Calculated properties

PBEsol run on kyanite (Al2O5Si) (P-1), neutral O vacancy (VO) (site 5 of 10), pure-element reservoirs, 32-atom supercell finished: defect formation energy = 7.0 eV
PBEsol run on HfTi3N4 (Cmmm), neutral N vacancy (next to 1 Hf and 5 Ti), 32-atom cell, from the pure elements finished: defect formation energy = 2.9 eV
PBEsol run on Ge3N4 (P31c), neutral N vacancy (site 4 of 4), 28-atom cell, N-rich finished: defect formation energy = 3.0 eV
MACE-MPA-0 (machine-learned potential) run on MoGeSi (I4mm), neutral Ge vacancy, 27-atom cell, from the pure elements finished: defect formation energy = 1.5 eV
PBE+D3(BJ) run on TaWSe4 (tantalum tungsten selenide) (P-6m2), neutral Se vacancy (VSe) (next to 3 Ta), pure-element reservoirs, 24-atom supercell finished: defect formation energy = 2.9 eV
PBEsol run on CrSiTe3, neutral Cr-on-Si antisite (CrSi) in a sheet, pure-element reservoirs, 30-atom supercell finished: defect formation energy = 1.3 eV
PET-MAD-S 1.6 (machine-learned potential) run on Nb2S5Se3W2 (P3m1), neutral S-on-W antisite (SW) (next to 3 S and 3 Se), pure-element reservoirs, 36-atom supercell (remark: doubtful: it includes the strain energy of another functional's geometry) finished: defect formation energy = 5.7 eV
PBEsol run on S3Sn2Te (Ima2), neutral interstitial O atom (O_i), pure-element reservoirs, 24-atom supercell finished: defect formation energy = -1.5 eV